First-principles data

Au₄Lu [I4/m, tetragonal], (1 0 0) facet, film thickness 9.9 Å by BLYP (remark: doubtful: it includes the strain energy of another functional's geometry) → surface energy γ 1.10 J m⁻²
AuCo₃Sb₁₂ [R3̄, rhombohedral], neutral antisite gold on the antimony sublattice (next to 2 Co), 32-atom cell, μ_i = μ_i(pure element) by r²SCAN+rVV10 (remark: doubtful: it includes the strain energy of another functional's geometry) → defect formation enthalpy ΔH_f 0.91 eV
cubic Laves phase Cr₂Nb, bismuth-on-chromium substitution, substitution level 1/16 by MACE-MPA-0 (machine-learned potential) → energy of substitution 1.61 eV
ZnAu₂Pt [P4mm, tetragonal], aluminum-on-zinc substitution, substitution level 1/8 by r²SCAN+rVV10 → density of states N(E) averaged over approximately E_F ± 0.4 eV 0.292 states/eV per atom
ZnPbTe₂, neutral vacant zinc site in a sheet, 36 atoms/cell by DFT (r2SCAN) (remark: doubtful) → total magnetic moment per cell 0.499 μ_B, largest local magnetic moment (spin contribution) 0.039 μ_B
PtRhFeMg [F4̄3m, cubic], (1 1 0) facet, film thickness 8.6 Å by HISS (remark: doubtful: the cells may be in different spin or electronic states, so their differences needn't come from the stated change) → density of states N(E) averaged over approximately E_F ± 0.2 eV 0.190 states/eV per atom, spin polarisation in the vicinity of the Fermi level 3.26 %, largest local magnetic moment (spin contribution) 3.745 μ_B
CrAu6In [P4/mmm], neutral Au-on-In antisite, 32-atom cell, from the pure elements by OFR2 (remark: not the ground state; doubtful: it includes the strain energy of another functional's geometry) → defect formation enthalpy ΔH_f 0.42 eV
Cu₂Co₅ [R3̄m, rhombohedral], (112̄0) facet, film thickness 6.2 Å by DFT (r2SCAN) → density of states N(E) averaged over approximately E_F ± 0.2 eV 0.672 states/eV per atom, spin polarisation in the vicinity of the Fermi level -58.34 %, largest local magnetic moment (spin contribution) 2.102 μ_B